DFT results

## barium zirconium selenide (BaZrSe3) (I4/mcm)
r2SCAN0 results
calculated band-gap energy: 2.22 eV

## rhombohedral perovskite BiAlO3, +0.5% isotropic strain within the (11-20) plane
HSE06 hybrid DFT results
calculated band-gap energy: 4.22 eV

## GaAlBSb3 (Cm)
DFT (PBEsol) results
remark: doubtful: the gap is so narrow that the bands may be crossed or inverted
calculated band-gap energy: 0.06 eV

## ZnN2O6 (Pa-3), -2.4% uniaxial strain along [110]
r2SCAN+D3(BJ) results
calculated band-gap energy: 3.78 eV

## Co8Sn (I4/mmm), nonmagnetic calculation
WC results
calculated band-gap energy: 0.00 eV

## BaCdS2O8 (R-3)
HSE06 hybrid DFT results
calculated band-gap energy: 6.56 eV

## HfTiMo2N2 (Pm), sheared by +4.5% between the [001] and [010] axes
HSE06 hybrid DFT results
calculated band-gap energy: 0.00 eV

## L10 AuCu (P4/mmm), -1.5% isotropic strain within the (100) plane
r2SCAN meta-GGA results
calculated band-gap energy: 0.00 eV